compound & functional & minimum adsorbate–surface C–Cu distance [Å] & minimum adsorbate–surface N–Cu distance [Å] & maximum C-N bond length within the adsorbate [Å] & C–C bond length in the adsorbate [Å] \\
\hline
CH$_3$NC(CH$_3$)NC on Cu(111) & rev-vdW-DF2 & 1.97 & 2.03 & 1.47 & 1.50 \\